First-principles data

Task: estimate the DFT-r2SCAN result for MgZrO3 (space group R3c).
Answer: lattice thermal conductivity along the most conductive direction at 300 K (r2SCAN) 11.26 W/m·K

Q: What does DFT-r2SCAN give for calcite-type ScBO3 (space group R-3c)?
A: The lattice thermal conductivity along the most conductive direction at 300 K (r2SCAN) is 18.34 W/m·K.

Q: What does DFT-r2SCAN give for Y2BaO4 (space group Pnma)?
A: The lattice thermal conductivity along the most conductive direction at 300 K (r2SCAN) is 8.65 W/m·K.

Task: estimate the DFT-r2SCAN result for AgYTe2 (space group P-42_1m).
Answer: lattice thermal conductivity along the most conductive direction at 300 K (r2SCAN) 1.01 W/m·K

Task: estimate the DFT-r2SCAN result for BaSrCeZrO6 (space group P-1).
Answer: lattice thermal conductivity along the most conductive direction at 300 K (r2SCAN) 1.73 W/m·K

Task: estimate the DFT-r2SCAN result for CdAlSbTe (space group R3m).
Answer: lattice thermal conductivity along the most conductive direction at 300 K (r2SCAN) 9.79 W/m·K

Q: What does DFT-r2SCAN give for double perovskite Ca3TeO6?
A: The lattice thermal conductivity along the most conductive direction at 300 K (r2SCAN) is 3.44 W/m·K.

Q: What does DFT-r2SCAN give for Al2ZnGeN4 (space group I-42m)?
A: The lattice thermal conductivity along the most conductive direction at 300 K (r2SCAN) is 81.78 W/m·K.

Q: What does DFT-r2SCAN give for hexagonal GaYO3 (space group P6_3cm)?
A: The lattice thermal conductivity along the most conductive direction at 300 K (r2SCAN) is 14.89 W/m·K.

Q: What does DFT-r2SCAN give for double perovskite ScCa2SbO6?
A: The lattice thermal conductivity along the most conductive direction at 300 K (r2SCAN) is 7.41 W/m·K.